Q: What does r2SCAN+D3(BJ)-ATM give for Zn substituting for Al in In2GaAl2As5 in I-4m2 (1 in 6)?
A: The substitution energy is 1.28 eV.

Q: What does PBEsol give for a substitutional Pt impurity at the Ni site in Mn₂IrCo₂NiGa₂ in P-4m2 (1 out of 4)?
A: The substitution energy is -0.33 eV.

Q: What does MACE-MPA-0 (machine-learned potential) give for a substitutional Fe impurity at the Ge site (4-fold site) in Ge₃N₄ in I4₁/amd (1 out of 12)?
A: The substitution energy is 1.01 eV.

Task: estimate the r²SCAN result for a substitutional Ti impurity at the Si site in Cu₂ZnSiS₄ in Pmn2₁ (1 out of 4).
Answer: substitution energy -1.77 eV

Q: What does HSE06 give for a substitutional Sb impurity at the Bi site (3-fold site) in Bi₄As₃ in R-3m (1 out of 16) (remark: doubtful: the cells may differ in a second way, such as a distortion that only some of them made, so their differences needn't come from the stated change)?
A: The substitution energy is -0.28 eV.

Task: estimate the SevenNet-l3i5 (machine-learned potential) result for a substitutional S impurity at the B site in CrB-type NbB in Cmcm (1 out of 14).
Answer: substitution energy 0.96 eV

Task: estimate the PET-MAD-S 1.6 (machine-learned potential) result for Br substituting for At in PbAt2 in C2/m (1 in 24) (remark: doubtful: it includes the strain energy of another functional's geometry).
Answer: substitution energy -0.58 eV

Q: What does BLYP give for a substitutional Al impurity at the Fe site in Sc₂FePt in Fm-3m (1 out of 8) (remark: doubtful: it includes the strain energy of another functional's geometry)?
A: The substitution energy is -0.57 eV.